Computed values

With rev-vdW-DF2, we obtain for monoclinic Sn4Zn4Te7Se in Cm a volume of 30.9 Å³ per atom.
Calculations on orthorhombic LiRuO3 in Pnma with MACE-MPA-0 (machine-learned potential) yield an E_f of -1.41 eV per atom.
Calculations on a neutral Sr vacancy (site 2 of 2) in Sr8AsP5 in I-4 (28-atom cell) with HSEsol yield a DOS within ~0.4 eV of EF of 0.729 states/eV per atom.
With HSEsol+SOC, we obtain for the (010) facet of monoclinic LuBiO4 in C2/c (16.4 Å thick film) (remark: doubtful: it includes the strain energy of another functional's geometry) a surface energy of 1.37 J m⁻².
Calculations on a neutral O vacancy (site 3 of 4) in MgV3O4F4 in Pm (24-atom cell, from the pure elements) with MS-B86bl (remark: doubtful: it includes the strain energy of another functional's geometry) yield a defect formation energy of 3.91 eV.
Calculations on Co substituting for Si in Ba3SiO5 in I4/mcm (1 in 4) with DFT-PBEsol yield a total magnetization of the cell of 5 Bohr magnetons and a largest on-site spin moment of 2.835 Bohr magnetons.
Calculations on the (010) facet of orthorhombic BaAg5Zn2 in Immm (3.8 Å thick film) with PET-OMat-S (machine-learned potential) yield a surface energy of 0.71 J m⁻².
Calculations on Si_As in tetragonal La2Pd2PAsO2 in P4mm (site fraction 1/4) with DFT (r2SCAN) yield a DOS within ~0.4 eV of EF of 0.357 states/eV per atom.